monoclinic La1 O8 Sc1 Ta2 (C2) / r²SCAN+SOC / volume: 12.4 Å³/atom
TaAgPd (Ama2) / r2SCAN meta-GGA / volume: 16.2 Å³/atom
CsZnI<sub>3</sub> (Cmc2<sub>1</sub>) / HSE06 hybrid DFT / volume: 49.4 Å³/atom
Pb6S3Se2Te (C2/m) / PET-MAD-S 1.6 (machine-learned potential) / volume: 29.2 Å³/atom
SrCaAl2Si2O8F2 (C2), -0.75% biaxial strain in the (010) plane / PET-OMAD-S (machine-learned potential) / volume: 11.0 Å³/atom
Ba<sub>2</sub>AuP (R-3m) / DFT (PBEsol) / volume: 34.9 Å³/atom
CaCu<sub>2</sub>SiS<sub>4</sub> (I-42m), -0.8% uniaxial strain along [100] / SevenNet-l3i5 (machine-learned potential) / volume: 20.0 Å³/atom
In<sub>2</sub>ZnGeN<sub>4</sub> (Pm) / SCAN+rVV10 / volume: 13.5 Å³/atom
Cd<sub>5</sub>STe<sub>4</sub> (I-4m2) / LAK / volume: 35.0 Å³/atom
Ba<sub>2</sub>Y<sub>2</sub>LiAg<sub>3</sub> (I4mm) / HISS / volume: 29.9 Å³/atom
Cr<sub>3</sub>Fe<sub>3</sub>Ir<sub>2</sub>N<sub>2</sub> (Fmmm) / HSE06 hybrid DFT (remark: doubtful) / volume: 12.7 Å³/atom
Lu2In2Se5S (Cm) / HSE06+D3(BJ) / volume: 26.3 Å³/atom
Ga<sub>2</sub>AsP (Cm) / optB88-vdW / volume: 22.6 Å³/atom
Sn<sub>5</sub>S<sub>2</sub>Se<sub>2</sub>Te (R3m) / r2SCAN meta-GGA / volume: 27.7 Å³/atom
CdHgSeTe (P3m1) / PET-OMat-S (machine-learned potential) / volume: 33.5 Å³/atom
GaSb / r2SCAN meta-GGA / volume: 28.8 Å³/atom